DFT results

CsCuF3 in P4/mbm
functional: HSE06 hybrid DFT
computed E_gap: 3.72 eV

TlCdBr3(001) slab in Pnma, 22.8 Å film
functional: DFT (PBEsol)
computed E_gap: 2.67 eV

Li2UBr6 in C2/m
functional: HISS
remark: doubtful: the cells may be in different spin or electronic states, so their differences needn't come from the stated change
computed E_gap: 4.25 eV

InGaBSb3 in Imm2
functional: r2SCAN meta-GGA
computed E_gap: 0.00 eV

HfV6Sn6 in P6/mmm, (10-11) surface, 8.3 Å film
functional: DFT (PBEsol)
computed E_gap: 0.00 eV

HgZnSe2, (100) surface slab, about 11 Å thick ({10-10} on the underlying hexagonal axes), with Te for the outermost Se
functional: HSEsol
computed E_gap: 1.17 eV

NiIn6Bi2(10-10) slab in P-62m, 6.9 Å film
functional: HISS
computed E_gap: 0.00 eV

Ti5In2Bi(100) slab in I4/mmm, 4.2 Å film
functional: HISS
computed E_gap: 0.00 eV